First-principles data

crystal; symmetry; case; theory; remark; result
hexagonal barium silicide; P6/mmm, hexagonal; -; PBEsol+SOC; -; "electronic density of states near the Fermi level (within about 0.2 eV) 0.601 states/eV per atom; average vF 5.594 10⁵ m/s"
orthorhombic Ti₃In; Pmmn, orthorhombic; -; r2SCAN; -; "electronic density of states near the Fermi level (within about 0.2 eV) 0.818 states/eV per atom; ΔE relative to Pm-3m -17.86 meV/atom"
hafnium indium carbide MAX phase; P6₃/mmc, hexagonal; 4 GPa; LDA; -; electronic density of states near the Fermi level (within about 0.2 eV) 0.240 states/eV per atom
tetragonal Ba₂Sc₂P₂N; I4/mmm, tetragonal; -; PBEsol; -; "electronic density of states near the Fermi level (within about 0.2 eV) 0.488 states/eV per atom; GH 21.75 GPa; Young's modulus E in the Hill approximation 51.08 GPa; C11 148.7 GPa; C12 37.06 GPa; C13 9.26 GPa"
tetragonal Ta₄WMo; P4/mmm, tetragonal; -; SCAN; -; electronic density of states near the Fermi level (within about 0.2 eV) 0.955 states/eV per atom
NbZr2C; Cmcm; +3% biaxial strain in the (010) plane; mBEEF; -; electronic density of states near the Fermi level (within about 0.2 eV) 0.907 states/eV per atom
hexagonal Ga₅Si; P-62m, hexagonal; -; rev-vdW-DF2; -; electronic density of states near the Fermi level (within about 0.2 eV) 0.428 states/eV per atom
orthorhombic SrAgZn₂Ga; Imm2, orthorhombic; in the SrMgZn₂Ga lattice; HISS; -; electronic density of states near the Fermi level (within about 0.2 eV) 0.475 states/eV per atom
tetragonal Ti₂VSi₂; P4/mbm, tetragonal; -1% strain applied along the [110] axis; optB86b-vdW; -; electronic density of states near the Fermi level (within about 0.2 eV) 0.548 states/eV per atom
cubic MgYPt₂; Fm-3m, cubic; -; LDA; -; "electronic density of states near the Fermi level (within about 0.2 eV) 0.476 states/eV per atom; average vF 7.672 10⁵ m/s; GH 22.61 GPa; Young's modulus E in the Hill approximation 64.16 GPa; C11 145.8 GPa; C12 124.2 GPa"
Co2PdAl3; P4/mmm; -; PBEsol; -; "electronic density of states near the Fermi level (within about 0.2 eV) 0.369 states/eV per atom; GH 96.21 GPa; Young's modulus E in the Hill approximation 245.9 GPa; C11 325.4 GPa; C12 85.71 GPa; C13 151.4 GPa"
orthorhombic AgAl; Cmme, orthorhombic; -; WC; doubtful; electronic density of states near the Fermi level (within about 0.2 eV) 0.270 states/eV per atom